LAK on r2SCAN geometries gives a Ga atom (bonded to 5 O at 1.87 to 2.17 Å) in low-density non-crystalline InGaZnO$_4$ (mass density 5.24 g/cm³) (pristine, quenched model 6) (remark: such values missed their lab check; a learned potential made the glass) a ⁷¹Ga quadrupolar coupling constant C_Q of 5.7 MHz.